Crystal & Symmetry & Case & Functional & Remark & Result \\
\hline
clean α-Al2O3(0001) surface & - & gain peak (mostly the antisymmetric deformation of CH3 bonded to Si; the 3rd highest in wavenumber of 3 such) in the infrared difference spectrum (after less before, reacting groups only, field normal to the surface, 20 cm-1 line width) of the step SiMe3Cl → SiMe3* + Cl*, 1.4 nm² surface cell & r2SCAN+rVV10 & not checked against measurements; other bonds also changed, which the equation doesn't show; the product may have lower forms & IR intensity increase ΔI per cell, as one line of the same peak height 3.3 km/mol \\
bare Ni(111) & - & C atom (in C2H5S; bonded to 3 H and C) of reacted EtSH (split into C2H5S (on Ni) and H (on Ni)), coverage 1.20 per nm² & r2SCAN ΔSCF on r2SCAN+rVV10 geometries & its lab check passed, but had no case like this; other products may be lower; the hole is probably overscreened in this small cell & binding energy of the C 1s photoemission line (zero at the Fermi level, calibrated using one measured line) 284.88 eV \\
monoclinic Ga2O3 & C2/m & cleavage fracture on (-201) planes, β-Ga2O3 type, a > c > b, monoclinic angle 104°, cut across a 1.07 Å interlayer spacing, Ga termination on both faces & DFT-r2SCAN & not checked against measurements & rigid W_sep (both faces together, unrelaxed) 5.09 J/m^2; ideal cleavage strength (rigid separation) 35.7 GPa; opening displacement at peak traction 0.45 Å; ideal work of separation per severed bond (no relaxation) 3.57 eV \\
zinc-blende AlAs & - & H_i-H_i, charge 0, nearly D2d symmetry, local vibrational mode: the highest of 3, mainly a stretch of H-H & DFT-r2SCAN & - & harmonic wavenumber 3949 cm⁻¹; vibrational wavenumber in the harmonic approximation using a cell with 64 sites and a single k point 3967 cm⁻¹; harmonic frequency with both H atoms of the defect replaced by D 2794 cm⁻¹ \\
solid Ir(C5Me5)(cod) & - & molecular solid, P21/c, 4 f.u. per primitive cell, assumed isostructural with the cobalt analogue & rev-vdW-DF2 & this method missed its lab check on differences between like compounds; probably too high, as the crystal has no thermal expansion or disorder & entropy of sublimation at 298 K and 1 bar 220 J/(mol K) \\
the reaction HCOOH* → HCO* + OH* on Ir(211) precovered with 12.8 F per nm² & - & 1.09 nm² cell & rev-vdW-DF2 & this method missed its lab check on clean surfaces' barriers; the layer rearranges into a higher form than its reference, and a lower one may exist; the barrier may be too high, as the path starts above the reactants' lowest state & reverse activation energy relative to the separately adsorbed products 0.82 eV \\
amorphous In-Ga-Zn oxide (In:Ga:Zn = 3:1:1) & - & Zn atom (bonded to 4 O; 3.79 Å from the defect) at interstitial H (charge -1; as a hydroxyl; nearest metals Ga at 2.5 Å, In at 2.6 Å, In at 2.7 Å, Zn at 2.8 Å and In at 2.8 Å) & DFT-r2SCAN & not checked against measurements; a learned potential made the glass; it may ionize in a larger cell; metals trap two of the electrons, and in HSE06 such forms are almost never as stable as charge +1; without the cell's charged background, about 0.2 eV higher per unit of positive charge; with the core hole its sign may differ & Zn 1s binding energy shift in the initial-state approximation, relative to the Zn mean in the pristine film 0.07 eV; initial-state ΔBE(Zn 1s) vs. the same atom without the defect 0.36 eV \\
SnF4(001) & - & reaction SnH3* + F* + H2(g) → SnH4* + HF(g) at a top Sn atom (originally bonded to 6 F), 1.65 nm² cell & ωB97M-V//r2SCAN+rVV10 & not checked against measurements; a state may be metastable & ΔE_rxn for the ligand-uptake step 1.24 eV \\
S_Ru substitutional defect at the coincidence interface between RuAl(110) and O-terminated SiO2(0001) (α-quartz) & - & solute on an Ru site 2.6 Å from the interface, one per 1.26 nm², 10:6 cell match, 0° rotation, SiO2 strain 1.1% and -1% & DFT-r2SCAN & not checked against measurements; an idealized interface, with no sites tried inside the SiO2; the partner has distorted; may not be fully relaxed; the host has moments that may be an artifact; the interface was relaxed in a higher electronic state & energy change on moving the solute from a substitutional site in bulk RuAl to the segregation site -2.70 eV \\
alpha-quartz SiO2 & P3221 & S_O-V_O, charge -1, spin 1/2, about C1 symmetry, nucleus: O with 2 Si at 1.60 to 1.69 Å, 1.69 Å from the atom with the most spin & r2SCAN on HSE06 geometries & a lower, rearranged state exists; in a test radical the isotropic part was over 25% off the all-electron value & isotropic ¹⁷O hyperfine constant A_iso -77.6 MHz; axial component of the ¹⁷O hyperfine tensor, (A∥ − A_iso)/2 -14.3 MHz \\
HfO2 & Pca21 & La on Hf's site next to N on O's site, charge +2, at a 3-fold site of O, C1 symmetry & DFT-r2SCAN & - & mean separation of the defect's nitrogen atom from 2 neighbouring oxygen atoms 1.463 Å; net spin magnetic moment 0 μB \\
PH3 on OH/H-terminated GaAs(110), one OH per top Ga and one H per top As & - & associative (non-dissociative) adsorption at 0.74 nm⁻² & rev-vdW-DF2//r2SCAN+rVV10 & not checked against measurements; the surface is metastable, as it has a lower form & adsorbate binding energy Eb (more negative = stronger binding) -0.29 eV \\
clean m-ZrO2(-111) & - & N atom (in C12H29N3Ta; bonded to C and Ta, and to Zr of the surface) of reacted Ta(NtBu)(NEt2)3 (split into C12H29N3Ta (on O and Zr) and C4H10N (on Zr)), adsorbed at an areal density of 0.56/nm² & PBEsol ΔSCF on r2SCAN+rVV10 geometries & its lab check passed, but had no case like this; other products may be lower & BE(N 1s) relative to E_vac of the surface prior to adsorption (single-line experimental calibration) 402.37 eV \\
lone Zn adatom at a step of Cu(100) whose edge runs along a close-packed row & - & - & transition-state theory on RPBE with r2SCAN+rVV10's prefactor & the same calculation in r2SCAN+rVV10 missed its lab check on barriers & k_terrace per path for hopping (T = 25 °C) 1.4e+08 s⁻¹; k_terrace per path for hopping (T = 100 °C) 1.1e+09 s⁻¹; k_terrace per path for hopping (T = 250 °C) 1.2e+10 s⁻¹; k_terrace per path for hopping (T = 400 °C) 4.3e+10 s⁻¹ \\
one additional O atom incorporated in an amorphous Ti60Ni40 matrix & - & average over structural realizations & r2SCAN on a learned potential's geometries & a learned potential made the glass; too high, as those sites weren't relaxed in DFT & median energy of its other sites above the most stable 2.00 eV \\
a-Ga-Zn-O (cation ratio Ga:Zn = 1:1) & - & Zn atom (bonded to 4 O; 3.63 Å from the defect) at an O vacancy holding one H (charge -1; as H on metal; the missing O was bonded to 1 Ga and 3 Zn; nearest metals Ga at 1.8 Å, Zn at 2.6 Å, Zn at 2.6 Å, Zn at 2.7 Å and Ga at 2.8 Å) & LAK on r2SCAN geometries & such values missed their lab check; a learned potential made the glass; metals trap two of the electrons; includes a lasting rearrangement of the glass & ⁶⁷Zn quadrupole coupling constant (C_Q) -14.7 MHz \\